* Cu in Fm-3m, P on Cu's site: r2SCAN meta-GGA (remark: not checked against measurements) formation energy relative to that of P's most stable site 0.00 eV
* Al3Sc in Pm-3m, no. 221, P substituting for Al (PAl): RPBE (remark: not checked against measurements) formation energy relative to that of P's most stable site (extreme Al-rich limit, where a native defect costs no energy) 0.05 eV, formation energy relative to that of P's most stable site (extreme Sc-rich limit, where a native defect costs no energy) 0.00 eV, formation energy relative to that of P's most stable site (chemical potentials midway between their two extremes) 0.00 eV
* TiSi2 in Cmcm, interstitial P: RPBE (remark: not checked against measurements; a host atom left its site as it relaxed) formation energy relative to that of P's most stable site (extreme Ti-rich limit, where a native defect costs no energy) 5.29 eV, formation energy relative to that of P's most stable site (extreme Si-rich limit, where a native defect costs no energy) 4.19 eV, formation energy relative to that of P's most stable site (chemical potentials midway between their two extremes) 4.74 eV
* MoSi2 in I4/mmm, no. 139, interstitial P (P_i): r2SCAN meta-GGA (remark: not checked against measurements; may not be converged with the cell's size) formation energy relative to that of P's most stable site (extreme Mo-rich limit, where a native defect costs no energy) 6.99 eV, formation energy relative to that of P's most stable site (extreme Si-rich limit, where a native defect costs no energy) 4.04 eV, formation energy relative to that of P's most stable site (chemical potentials midway between their two extremes) 5.51 eV
* Mo in Im-3m, no. 229, interstitial P (P_i): RPBE (remark: not checked against measurements; may not be converged with the cell's size) formation energy relative to that of P's most stable site 3.47 eV
* Ag in Fm-3m, no. 225, interstitial P (P_i): r2SCAN meta-GGA (remark: not checked against measurements) formation energy relative to that of P's most stable site 1.25 eV
* ZrSi2 in Cmcm, no. 63, P substituting for Zr in an off-center position: DFT (PBEsol) (remark: not checked against measurements) formation energy relative to that of P's most stable site (extreme Zr-rich limit, where a native defect costs no energy) 5.44 eV, formation energy relative to that of P's most stable site (extreme Si-rich limit, where a native defect costs no energy) 0.00 eV, formation energy relative to that of P's most stable site (chemical potentials midway between their two extremes) 2.70 eV
* RuAl in Pm-3m, no. 221, P substituting for Ru (PRu): DFT (PBEsol) (remark: not checked against measurements) formation energy relative to that of P's most stable site (extreme Ru-rich limit, where a native defect costs no energy) 3.51 eV, formation energy relative to that of P's most stable site (extreme Al-rich limit, where a native defect costs no energy) 1.24 eV, formation energy relative to that of P's most stable site (chemical potentials midway between their two extremes) 2.37 eV